Bi4Se2S in R-3m, at 1.5 GPa by r2SCAN+D3(BJ) -> unit-cell parameter a 4.203 Å, unit-cell edge length c 39.51 Å, ρ_calc 8.454 g/cc, average nearest-neighbour interatomic distance 2.914 Å, shortest Bi–X distance (X in the first shell) 2.865 Å, maximum distance from Bi to its first-shell neighbors 2.986 Å; vs observed: Bi4Se2S (laitakarite, R-3m) at ambient pressure: a = 4.225, c = 39.93 Å, density 8.28 g/cm³
Ga₂AlP₂Sb in No. 119, under 4.5 GPa by r²SCAN -> unit-cell parameter a 3.957 Å, unit-cell edge length c 16.66 Å, ρ_calc 4.458 g/cc, average nearest-neighbour interatomic distance 2.388 Å, shortest Sb–X distance (X in the first shell) 2.545 Å, maximum distance from Sb to its first-shell neighbors 2.545 Å